Computed values

Calculations on VNiPd14 in P4/mmm, #123 with DFT (r2SCAN) yield a mean Bader atomic volume of vanadium of 9.8 Å³, a mean Bader atomic volume of nickel of 11.1 Å³ and a mean Bader atomic volume of palladium of 15.2 Å³. Calculations on Rh6AuGa5 in Cmmm, #65 with DFT (r2SCAN) yield a mean Bader atomic volume of rhodium of 16.0 Å³, a mean Bader atomic volume of gold of 16.5 Å³ and a mean Bader atomic volume of gallium of 10.9 Å³. With DFT (r2SCAN), we obtain for HfTa5Mn4 in P4/mmm, #123 a mean Bader atomic volume of hafnium of 16.1 Å³, a mean Bader atomic volume of tantalum of 16.1 Å³ and a mean Bader atomic volume of manganese of 13.9 Å³. Calculations on KCd4Sb3 in R-3m with r2SCAN+rVV10 yield a mean Bader atomic volume of potassium of 22.2 Å³, a mean Bader atomic volume of cadmium of 25.2 Å³ and a mean Bader atomic volume of antimony of 40.2 Å³. With r2SCAN+rVV10, we obtain for C10H15CaNO9P2 in P-1 a mean Bader atomic volume of calcium of 11.9 Å³, a mean Bader atomic volume of carbon of 10.1 Å³, a mean Bader atomic volume of phosphorus of 3.4 Å³, a mean Bader atomic volume of oxygen of 17.9 Å³, a mean Bader atomic volume of nitrogen of 8.5 Å³ and a mean Bader atomic volume of hydrogen of 4.7 Å³. Calculations on Ba12Pt5Au in C2/m, #12 with r2SCAN+rVV10 yield a mean Bader atomic volume of barium of 45.6 Å³, a mean Bader atomic volume of platinum of 43.7 Å³ and a mean Bader atomic volume of gold of 46.4 Å³. Calculations on Sr3PdSn3Ge2 in P-62m, #189 with DFT (r2SCAN) yield a mean Bader atomic volume of strontium of 19.5 Å³, a mean Bader atomic volume of palladium of 23.9 Å³, a mean Bader atomic volume of tin of 29.7 Å³ and a mean Bader atomic volume of germanium of 32.0 Å³. With r2SCAN+rVV10, we obtain for Ba4ZnBi4 in P42/nmc, #137 a mean Bader atomic volume of barium of 31.5 Å³, a mean Bader atomic volume of zinc of 18.2 Å³ and a mean Bader atomic volume of bismuth of 55.9 Å³. Calculations on CoNiRh4Ga2 in P4/mmm, #123 with DFT (r2SCAN) yield a mean Bader atomic volume of cobalt of 10.3 Å³, a mean Bader atomic volume of nickel of 10.2 Å³, a mean Bader atomic volume of rhodium of 15.7 Å³ and a mean Bader atomic volume of gallium of 10.7 Å³. Calculations on InBi2 in P21/m with r2SCAN+rVV10 yield a mean Bader atomic volume of indium of 26.1 Å³ and a mean Bader atomic volume of bismuth of 34.7 Å³. With DFT (r2SCAN), we obtain for Zr2Rh2Sn in P4/mbm, #127 a mean Bader atomic volume of zirconium of 13.6 Å³, a mean Bader atomic volume of rhodium of 21.1 Å³ and a mean Bader atomic volume of tin of 23.8 Å³. Calculations on Cr2P4O13 in P21/c, #14 with r2SCAN+U yield a mean Bader atomic volume of chromium of 7.6 Å³, a mean Bader atomic volume of phosphorus of 2.8 Å³ and a mean Bader atomic volume of oxygen of 14.9 Å³. Calculations on SrPd5 in P6/mmm, #191 with DFT (r2SCAN) yield a mean Bader atomic volume of strontium of 17.8 Å³ and a mean Bader atomic volume of palladium of 18.7 Å³. With r2SCAN+rVV10, we obtain for C14H12Br2CoO6 in C2/c, #15 a mean Bader atomic volume of cobalt of 9.0 Å³, a mean Bader atomic volume of hydrogen of 5.0 Å³, a mean Bader atomic volume of carbon of 9.9 Å³, a mean Bader atomic volume of oxygen of 14.7 Å³ and a mean Bader atomic volume of bromine of 37.2 Å³. With DFT (r2SCAN), we obtain for Ag8Zn4Ga in C2/m, #12 a mean Bader atomic volume of silver of 17.5 Å³, a mean Bader atomic volume of zinc of 13.6 Å³ and a mean Bader atomic volume of gallium of 15.9 Å³. Calculations on ordered BaGa0.25Al0.75 in Pmm2, #25 with DFT (r2SCAN) yield a mean Bader atomic volume of barium of 34.8 Å³, a mean Bader atomic volume of gallium of 42.2 Å³ and a mean Bader atomic volume of aluminum of 38.8 Å³. Calculations on Sr4SnBi in P4/mmm, #123 with DFT (r2SCAN) yield a mean Bader atomic volume of strontium of 25.8 Å³, a mean Bader atomic volume of tin of 77.6 Å³ and a mean Bader atomic volume of bismuth of 73.2 Å³. Calculations on K2CN2 in C2/m, #12 with DFT (r2SCAN) yield a mean Bader atomic volume of potassium of 20.2 Å³, a mean Bader atomic volume of carbon of 7.0 Å³ and a mean Bader atomic volume of nitrogen of 21.0 Å³. With r2SCAN+rVV10, we obtain for CuPSe3 in C2/m, #12 a mean Bader atomic volume of copper of 12.6 Å³, a mean Bader atomic volume of phosphorus of 14.7 Å³ and a mean Bader atomic volume of selenium of 28.3 Å³. With DFT (r2SCAN), we obtain for Sr3NiC4 in C2/m, #12 a mean Bader atomic volume of strontium of 19.1 Å³, a mean Bader atomic volume of nickel of 19.4 Å³ and a mean Bader atomic volume of carbon of 16.9 Å³. Calculations on ordered Cs0.5Na0.5AgCl2 in I222, #23 with r2SCAN+rVV10 yield a mean Bader atomic volume of cesium of 34.8 Å³, a mean Bader atomic volume of sodium of 10.0 Å³, a mean Bader atomic volume of silver of 23.6 Å³ and a mean Bader atomic volume of chlorine of 32.7 Å³. Calculations on AcAsO3 in P21/m, #11 with DFT (r2SCAN) yield a mean Bader atomic volume of actinium of 21.1 Å³, a mean Bader atomic volume of arsenic of 13.4 Å³ and a mean Bader atomic volume of oxygen of 14.0 Å³. With DFT (r2SCAN), we obtain for BaCa2Bi2O7 in I4/mmm, #139 a mean Bader atomic volume of barium of 26.0 Å³, a mean Bader atomic volume of calcium of 11.5 Å³, a mean Bader atomic volume of bismuth of 15.0 Å³ and a mean Bader atomic volume of oxygen of 16.1 Å³. Calculations on BiGeSbO6 in P312, #149 with DFT (r2SCAN) yield a mean Bader atomic volume of bismuth of 17.9 Å³, a mean Bader atomic volume of germanium of 6.1 Å³, a mean Bader atomic volume of antimony of 9.0 Å³ and a mean Bader atomic volume of oxygen of 13.6 Å³. With r2SCAN+rVV10, we obtain for Cs4CaCl6 in R-3c, #167 a mean Bader atomic volume of cesium of 38.1 Å³, a mean Bader atomic volume of calcium of 13.0 Å³ and a mean Bader atomic volume of chlorine of 35.5 Å³. Calculations on FeSi4P4 in P1 with DFT (r2SCAN) yield a mean Bader atomic volume of iron of 11.9 Å³, a mean Bader atomic volume of silicon of 10.5 Å³ and a mean Bader atomic volume of phosphorus of 22.3 Å³. Calculations on Ti5PdZn2 in I4/mmm, #139 with DFT (r2SCAN) yield a mean Bader atomic volume of titanium of 13.0 Å³, a mean Bader atomic volume of palladium of 25.5 Å³ and a mean Bader atomic volume of zinc of 18.3 Å³. With DFT (r2SCAN), we obtain for Y2Ni3PdSi4 in P-4m2, #115 a mean Bader atomic volume of yttrium of 14.3 Å³, a mean Bader atomic volume of nickel of 14.8 Å³, a mean Bader atomic volume of palladium of 18.9 Å³ and a mean Bader atomic volume of silicon of 14.9 Å³. With r2SCAN+rVV10, we obtain for C22H28Br2N4O2PtS2 in P-1, #2 a mean Bader atomic volume of bromine of 35.6 Å³. With DFT (r2SCAN), we obtain for Sc2Ir5Sn in Pbam, #55 a mean Bader atomic volume of scandium of 9.0 Å³, a mean Bader atomic volume of iridium of 18.5 Å³ and a mean Bader atomic volume of tin of 15.5 Å³. With r2SCAN+U, we obtain for Cs2TlNi2F7 in I4/mmm, #139 a mean Bader atomic volume of cesium of 32.1 Å³, a mean Bader atomic volume of thallium of 24.1 Å³, a mean Bader atomic volume of nickel of 8.9 Å³ and a mean Bader atomic volume of fluorine of 13.1 Å³. With DFT (r2SCAN), we obtain for Ag4Zn5Ga2 in C2/m, #12 a mean Bader atomic volume of silver of 17.7 Å³, a mean Bader atomic volume of zinc of 14.8 Å³ and a mean Bader atomic volume of gallium of 17.0 Å³.